Calculated properties

[r2SCAN meta-GGA] HfPd8 [#139]: wavelength of the reflectance dip = 460 nm, R_min at the reflectivity dip = 51 %
[r2SCAN meta-GGA] F8In2K [#12]: m*h,b = 2.2 m0, a-axis hole effective mass = 14 m0
[r2SCAN+rVV10] Ac2BrRh [#166]: N(EF) including spin-orbit coupling = 0.19 per eV per atom
[r2SCAN meta-GGA] Co2RhTe6 [C2/m]: Te 5p electron count per atom (filled states) = 4.1, Te 5p-band center vs. EF (occupied states) = -3.86 eV